Computed values

- bare Ru(0001), surface Ru atom (bonded to 9 Ru, and to Mo of the adsorbate; 0.1 Å above the adsorbate-free surface's top heavy atom; one of 2 alike) beside the adsorbed product of the step MoCl3* → MoCl2* + Cl* (earlier: MoCl5 dissociates at its bond to Cl, then the fragment gives Cl to the face), coverage 0.99 per nm²: r2SCAN on r2SCAN+rVV10 geometries (remark: the product may have lower forms) Bader charge of Ru (ground state) -0.11 e, Bader charge of Ru (with the core hole, counting its charge) -0.41 e, range of the initial-state Ru 3d5/2 shifts over the like atoms (highest less lowest) 0.07 eV